When an O atom (bonded to 3 In and 1 Ga at 1.89 to 2.46 Å) in indium gallium oxide (amorphous, 2 In per 1 Ga) (defect-free, quenched sample 4) is calculated with r2SCAN with semicore states (remark: such values missed their lab check; a learned potential made the glass), the ¹⁷O C_Q is 2.93 MHz. We ran HSE06 on r2SCAN geometries on an O atom (bonded to 2 Ga and 1 Zn; 4.00 Å from the defect) at interstitial H (charge -1; as a hydroxyl; nearest metals Zn at 2.4 Å, Ga at 2.4 Å, Zn at 2.4 Å, Zn at 2.6 Å and Ga at 3.2 Å) in gallium zinc oxide (amorphous, 1 Ga per 1 Zn) (remark: such values missed their lab check; a learned potential made the glass; metals trap two of the electrons; includes a lasting rearrangement of the glass) and found that its ¹⁷O C_Q is 5.85 MHz. We ran r2SCAN meta-GGA on an O atom (bonded to 2 In and 1 Zn; 3.32 Å from the defect) at interstitial H (charge +1; as a hydroxyl; nearest metals In at 2.6 Å, In at 2.6 Å, In at 2.9 Å, In at 3.4 Å and In at 3.5 Å) in indium zinc oxide (amorphous, 2 In per 1 Zn) (remark: such values missed their lab check; a learned potential made the glass) and found that its ¹⁷O C_Q is 3.79 MHz and its quadrupolar asymmetry is 0.31. When an O atom (neighbours Ga at 1.84 Å (which has 4 O), Ga at 1.91 Å (4 O), Ga at 1.94 Å (3 O); 2.43 Å from the defect) at an O vacancy (charge 0; the missing O was bonded to 2 In and 1 Ga; nearest metals Ga at 1.4 Å, In at 2.1 Å, In at 2.5 Å, Ga at 2.9 Å and Ga at 3.3 Å) in indium gallium oxide (amorphous, 1 In per 2 Ga) is calculated with LAK on r2SCAN geometries (remark: such values missed their lab check; a learned potential made the glass), the ¹⁷O C_Q is 4.44 MHz and the quadrupolar asymmetry is 0.35. We ran LAK on r2SCAN geometries on an O atom (bonded to 2 Ga and 1 Zn; 3.91 Å from the defect) at interstitial H (charge +1; as a hydroxyl; nearest metals Zn at 2.3 Å, Ga at 2.4 Å, Zn at 2.8 Å, Ga at 3.0 Å and Ga at 3.1 Å) in gallium zinc oxide (amorphous, 2 Ga per 1 Zn) (remark: such values missed their lab check; a learned potential made the glass) and found that its ¹⁷O C_Q is 4.97 MHz. When an O atom (bonded to 2 In and 1 Ga at 1.83 to 2.22 Å) in amorphous In-Ga-Zn oxide (In:Ga:Zn = 3:2:1) (defect-free, quenched sample 3) is calculated with r2SCAN with semicore states (remark: such values missed their lab check; a learned potential made the glass), the ¹⁷O C_Q is 4.11 MHz. When an O atom (bonded to 3 Ga at 1.84 to 1.97 Å) in non-crystalline In–Ga–Zn oxide with [In]:[Ga]:[Zn] = 2:3:1 (defect-free, quenched sample 4) is calculated with LAK on r2SCAN geometries (remark: such values missed their lab check; a learned potential made the glass), the ¹⁷O C_Q is 4.96 MHz. We ran r2SCAN meta-GGA on an O atom (bonded to 3 Ga; 3.25 Å from the defect) at an O vacancy holding one H (charge -1; as H on metal; the missing O was bonded to 3 Ga; nearest metals Ga at 1.5 Å, Ga at 1.5 Å, Ga at 1.8 Å, Ga at 3.3 Å and Ga at 3.5 Å) in gallium zinc oxide (amorphous, 5 Ga per 1 Zn) (remark: such values missed their lab check; a learned potential made the glass; metals trap two of the electrons) and found that its ¹⁷O C_Q is 6.39 MHz and its quadrupolar asymmetry is 0.21.